Calculated properties

r²SCAN run on elemental silicon (Si), Os_i center, most stable configuration of each charge state finished: one third of the trace of the isotropic elastic dipole tensor, Tr(P)/3, in the -1 charge state with the Fermi energy at the valence-band edge (positive if the defect expands the lattice) = -1.0 eV
GGA-PBEsol run on zinc-blende SiGe (F-43m), interstitial Zr, an ordered alloy, in the lowest form on its migration path (remark: not checked against measurements) finished: one third of the trace of the isotropic elastic dipole tensor, Tr(P)/3, in the +1 charge state with the Fermi energy at the valence-band edge (positive if the defect expands the lattice) = 8.7 eV
r²SCAN run on Mo (Im-3m), Pt on Mo's site (remark: the same calculation in PBEsol missed its lab check) finished: principal value of the isotropic elastic dipole tensor, P (positive = expansive) = -0.7 eV
HSE run on carbon (C) (Fd-3m), Ag_C center, most stable configuration of each charge state finished: principal value of the isotropic elastic dipole tensor, P, for q = 0 (positive = expansive) = 40.1 eV
RPBE run on elemental rhodium (Rh), W_Rh center (remark: the same calculation in PBEsol missed its lab check) finished: principal value of the isotropic elastic dipole tensor, P (positive = expansive) = 2.6 eV
r²SCAN run on B2 nickel monoaluminide (Pm-3m), Ge_Ni center (remark: not checked against measurements) finished: principal value of the isotropic elastic dipole tensor, P (positive = expansive) = 8.3 eV
GGA-PBEsol run on iridium (Ir), Zn_Ir center (remark: this method missed its lab check) finished: principal value of the isotropic elastic dipole tensor, P (positive = expansive) = -1.4 eV
r²SCAN run on aluminium (Al), Ti_Al center (remark: the same calculation in PBEsol missed its lab check) finished: principal value of the isotropic elastic dipole tensor, P (positive = expansive) = 0.4 eV
RPBE run on Ag (Fm-3m), Cd on Ag's site (remark: the same calculation in PBEsol missed its lab check) finished: principal value of the isotropic elastic dipole tensor, P (positive = expansive) = 1.4 eV
r²SCAN run on B2 RuAl (Pm-3m), Ni on Al's site (remark: not checked against measurements) finished: principal value of the isotropic elastic dipole tensor, P (positive = expansive) = -3.3 eV
HSE run on magnesium monoxide (MgO), Nb_Mg center, most stable configuration of each charge state (remark: not checked against measurements) finished: one third of the trace of the isotropic elastic dipole tensor, Tr(P)/3, in the +3 charge state with the Fermi energy at the valence-band edge (positive if the defect expands the lattice) = 12.1 eV
GGA-PBEsol run on nickel disilicide (NiSi2) (Fm-3m), Li_Ni center (remark: not checked against measurements) finished: principal value of the isotropic elastic dipole tensor, P (positive = expansive) = 4.1 eV
RPBE run on gold (Au), Re_Au center (remark: the same calculation in PBEsol missed its lab check) finished: principal value of the isotropic elastic dipole tensor, P (positive = expansive) = -2.1 eV
GGA-PBEsol run on copper (Cu), Al_Cu center (remark: this method missed its lab check) finished: principal value of the isotropic elastic dipole tensor, P (positive = expansive) = 2.8 eV
r²SCAN run on 3C-carborundum, Ru_i center, in the lowest-lying minimum on its diffusion path (remark: a rival form or path lies close; not checked against measurements) finished: one third of the trace of the isotropic elastic dipole tensor, Tr(P)/3, in the +2 charge state with the Fermi energy at the valence-band edge (positive if the defect expands the lattice) = 18.9 eV
RPBE run on nickel (Ni), Sc_Ni center (remark: this method missed its lab check) finished: principal value of the isotropic elastic dipole tensor, P (positive = expansive) = 8.8 eV
r²SCAN run on germanium (Ge), C_Ge center, most stable configuration of each charge state finished: principal value of the isotropic elastic dipole tensor, P, for q = 0 (positive = expansive) = -12.1 eV
GGA-PBEsol run on platinum (Pt), Au_Pt center (remark: this method missed its lab check) finished: principal value of the isotropic elastic dipole tensor, P (positive = expansive) = 3.2 eV
r²SCAN run on titanium(III) nitride (TiN), Mn_Ti center (remark: not checked against measurements) finished: principal value of the isotropic elastic dipole tensor, P (positive = expansive) = 2.0 eV
RPBE run on rock-salt tantalum(IV) carbide, Ge_Ta center (remark: not checked against measurements) finished: principal value of the isotropic elastic dipole tensor, P (positive = expansive) = 1.4 eV